r²SCAN-D4/SMD//B3LYP-D4 with 12 explicit outer waters gives the reaction [MnCl(H2O)5]²⁺ ⇌ [MnCl(OH)(H2O)4]⁺ + H⁺ in aqueous solution (remark: the same calculation in ωB97M-V/SMD missed its lab check; the method's mean absolute error on like measurements is 2.6 log units) a −log Ka at 25 °C of -1.3.
r²SCAN-D4/SMD//B3LYP-D4 with no outer waters and a literature proton hydration energy predicts that the aqueous equilibrium [MoO2(HPO4)(OH)(H2O)2]⁻ ⇌ [MoO2(PO4)(OH)(H2O)]²⁻ + H2O + H⁺ (ligand, in any protonation state: phosphate) (remark: the same calculation in ωB97M-V/SMD missed its lab check; the method's mean absolute error on like measurements is 4.0 log units) has a −log Ka at 25 °C of 5.0.
LC-ωPBE-D3(BJ)/SMD//B3LYP-D4 with no outer waters and a literature proton hydration energy gives the formation of [MoO3(C2H3O2)(OH)]²⁻ and H⁺ from [MoO3(C2H3O2)]⁻ and H2O in water (ligand, in any protonation state: acetate) (remark: the same calculation in ωB97M-V/SMD missed its lab check; the method's mean absolute error on like measurements is 4.1 log units) a −log Ka at 25 °C of 12.9.
PBE0-D3(BJ)/SMD//B3LYP-D4 with no outer waters and a literature proton hydration energy predicts that the reaction [Al(C6H5O2)(H2O)4]²⁺ ⇌ [Al(C6H4O2)(H2O)4]⁺ + H⁺ in aqueous solution (ligand, in any protonation state: catecholate) (remark: the same calculation in ωB97M-V/SMD missed its lab check; the method's mean absolute error on like measurements is 4.1 log units) has a −log Ka at 25 °C of -2.0.
ωB97M-V/SMD//B3LYP-D4 with no outer waters and a literature proton hydration energy predicts that the aqueous equilibrium [TiO(HPO4)(H2O)4] ⇌ [Ti(HPO4)(OH)3(H2O)2]⁻ + H⁺ (ligand, in any protonation state: phosphate) (remark: this method missed its lab check; the method's mean absolute error on like measurements is 4.1 log units) has a −log Ka at 25 °C of -1.2 and a ΔG° of reaction at 25 °C of -7.0 kJ/mol.
LC-ωPBE-D3(BJ)/SMD//B3LYP-D4 with no outer waters and a literature proton hydration energy predicts that the acid–base equilibrium [Co(NH3)(H2O)5]³⁺ ⇌ H⁺ + [Co(NH3)(OH)(H2O)4]²⁺ in aqueous medium (remark: the same calculation in ωB97M-V/SMD missed its lab check; the method's mean absolute error on like measurements is 4.1 log units) has a −log Ka at 25 °C of -3.7.
PBE0-D3(BJ)/SMD//B3LYP-D4 with no outer waters and a literature proton hydration energy gives the solution-phase equilibrium [Cu(C2H8N2)(H2O)]⁺ ⇄ [Cu(C2H8N2)(OH)] + H⁺ (solvent: water) (ligand, in any protonation state: ethylenediamine) (remark: the same calculation in ωB97M-V/SMD missed its lab check; the method's mean absolute error on like measurements is 4.1 log units) a −log Ka at 25 °C of 12.9.
ωB97M-V/SMD//B3LYP-D4 with 12 explicit outer waters predicts that the aqueous equilibrium HCN ⇌ CN⁻ + H⁺ (ligand, in any protonation state: cyanide) (remark: the method's mean absolute error on like measurements is 1.1 log units) has a −log Ka at 25 °C of 6.1 and a ΔG° of reaction at 25 °C of 34.9 kJ/mol.
r²SCAN-D4/SMD//B3LYP-D4 with no outer waters and a literature proton hydration energy predicts that the protolytic equilibrium [Hf(C2O4)(OH)2(H2O)3] ⇌ H⁺ + [Hf(C2O4)(OH)3(H2O)]⁻ + H2O in aqueous medium (ligand, in any protonation state: oxalate) (remark: the same calculation in ωB97M-V/SMD missed its lab check; the method's mean absolute error on like measurements is 4.0 log units) has a −log Ka at 25 °C of 2.6.
ωB97M-V/C-PCM//B3LYP-D4 with no outer waters and a literature proton hydration energy predicts that the acid dissociation [As(OH)3] ⇌ [AsO(OH)2]⁻ + H⁺ in water (remark: the same calculation in ωB97M-V/SMD missed its lab check) has a −log Ka at 25 °C of 13.9.
r²SCAN-D4/SMD//B3LYP-D4 with 12 explicit outer waters predicts that the aqueous equilibrium [CuF3(H2O)3]⁻ ⇌ [CuF3(OH)(H2O)]²⁻ + H2O + H⁺ (remark: the same calculation in ωB97M-V/SMD missed its lab check; the method's mean absolute error on like measurements is 2.6 log units) has a −log Ka at 25 °C of 7.0.
ωB97M-V/SMD//B3LYP-D4 with 12 explicit outer waters gives the aqueous equilibrium [Ti(H2O)7]⁴⁺ ⇌ [Ti(OH)(H2O)5]³⁺ + H2O + H⁺ (remark: this method missed its lab check; the method's mean absolute error on like measurements is 1.6 log units) a −log Ka at 25 °C of -14.0 and a ΔG° of reaction at 25 °C of -80.1 kJ/mol.